Q: What does rev-vdW-DF2//r2SCAN+rVV10 give for clean p(2×2) Si(100) with tilted (buckled) surface dimers and adsorbed HfCl4 (coverage 0.85 per nm², reacted: split into HfCl2 (on Si) and 2 × Cl (on Si), 2 Hf-Cl bonds opened) (remark: the same calculation in r2SCAN+rVV10 missed its lab check; other products may be lower)?
A: The reactive adsorption energy from the gas (negative if exothermic) is -2.10 eV.

Task: estimate the rev-vdW-DF2//r2SCAN+rVV10 result for benzaldehyde adsorbed on amorphous SiO2 with 4.1 OH per nm² (coverage 0.69 per nm², reacted: its O on 1 Si, 1 of its C on 1 O, inserted into a surface bond, and in the surface 1 Si-O bond opened) (remark: the same calculation in r2SCAN+rVV10 missed its lab check; one small patch, and a learned potential made the glass; the surface is metastable, as it has a lower form; other products may be lower).
Answer: reactive adsorption energy from the gas (negative if exothermic) -1.23 eV

Q: What does ωB97M-V//r2SCAN+rVV10 give for CF3COOH/hydroxylated m-HfO2(-111), OH density 2.3 nm⁻² terminal and 2.3 nm⁻² bridging (coverage 0.76 per nm², reacted: split into C2O2F3 (on Hf) and H (on O), 1 O-H bond opened) (remark: not checked against measurements; other products may be lower)?
A: The reactive adsorption energy from the gas (negative if exothermic) is -2.72 eV.